Calculated properties

1. the gas-phase ligand exchange SiH2ClCH3 + Al(CH3)3 → SiH2(CH3)2 + Al(CH3)2Cl: ωB97X-D3(BJ) Si-Cl distance (reacting bond in the first reactant) 2.06 Å, Si-Cl Mayer bond order (reacting bond in the first reactant) 1.11, Hirshfeld charge on the Si in the first reactant 0.35 e, Al-C distance (reacting bond in the second reactant) 1.96 Å, Al-C Mayer bond order (reacting bond in the second reactant) 1.05, Hirshfeld charge on the Al in the second reactant 0.59 e
2. reactant complex (RC) for the ligand-exchange reaction YCl3 + SiH2Cl2 → YHCl2 + SiHCl3 in the gas phase, singlet state: ωB97X-D3(BJ) Si-Cl distance (bond that the reaction forms) 3.59 Å, Si-Cl Mayer bond order (bond that the reaction forms) 0.03
3. the gas-phase protolysis SiH2ClNH2 + NH3 → SiH2(NH2)2 + HCl: ωB97X-D3(BJ) Si-Cl distance (reacting bond in the first reactant) 2.07 Å, Si-Cl Mayer bond order (reacting bond in the first reactant) 1.10, Hirshfeld charge on the Si in the first reactant 0.38 e, H-N distance (reacting bond in the second reactant) 1.01 Å, H-N Mayer bond order (reacting bond in the second reactant) 1.00
4. transition state of the gas-phase ligand exchange SiH2Cl2 + SiH4 → SiH3Cl + SiH3Cl, singlet pathway: ωB97X-D3(BJ) Si-Cl distance (breaking bond) 2.40 Å, Si-Cl Mayer bond order (breaking bond) 0.58, Si-H distance (breaking bond) 1.64 Å, Si-H Mayer bond order (breaking bond) 0.45, Si-H distance (forming bond) 1.59 Å, Si-H Mayer bond order (forming bond) 0.49